{"formula": "gaseous B(CF3)", "case": "name: (trifluoromethyl)boron", "xc": "PBE0-D3(BJ)//ωB97X-D3(BJ)", "remark": "not checked against measurements", "EA (vertical) [eV]": 1.01, "EA_ad [eV]": 1.21, "VDE of the anion [eV]": 1.42}
{"formula": "gaseous SiHF", "case": "name: fluorosilylene", "xc": "B2GP-PLYP-D3(BJ)//ωB97X-D3(BJ)", "remark": "not checked against measurements", "EA (vertical) [eV]": 0.59, "VDE of the anion [eV]": 0.76}
{"formula": "gaseous Rh(NMe2)", "case": "name: (dimethylamido)rhodium", "xc": "ωB97M-V//ωB97X-D3(BJ)", "remark": "not checked against measurements; spin-contaminated", "EA (vertical) [eV]": 0.51, "EA_ad [eV]": 0.61, "VDE of the anion [eV]": 0.71}
{"formula": "gaseous Co(CO)", "case": "name: carbonylcobalt", "xc": "ωB97M-V//ωB97X-D3(BJ)", "remark": "not checked against measurements; spin-contaminated", "EA (vertical) [eV]": 0.57, "VDE of the anion [eV]": 0.64}
{"formula": "gaseous NiI(NH2)", "case": "name: amidoiodonickel", "xc": "B2GP-PLYP-D3(BJ)//ωB97X-D3(BJ)", "remark": "not checked against measurements; probably a little low, as the bonds to iodine come out too short", "EA (vertical) [eV]": 2.72, "VDE of the anion [eV]": 2.79}
{"formula": "gaseous RuI2(CO)4", "case": "name: tetracarbonyldiiodoruthenium", "xc": "PBE0-D3(BJ)//ωB97X-D3(BJ)", "remark": "not checked against measurements; probably a little low, as the bonds to iodine come out too short", "EA (vertical) [eV]": 1.04, "negative-ion vertical detachment energy (ion made up of loosely held fragments) [eV]": 3.14}
{"formula": "gaseous CHI", "case": "name: iodomethylene", "xc": "r2SCAN-D4//ωB97X-D3(BJ)", "remark": "not checked against measurements; a ground state's spin is unsure", "EA (vertical) [eV]": 1.67, "EA_ad [eV]": 1.94}
{"formula": "gaseous IF6", "case": "name: iodine hexafluoride", "xc": "ωB97M-V//ωB97X-D3(BJ)", "remark": "not checked against measurements", "EA (vertical) [eV]": 4.10, "EA_ad [eV]": 5.18, "VDE of the anion [eV]": 5.97}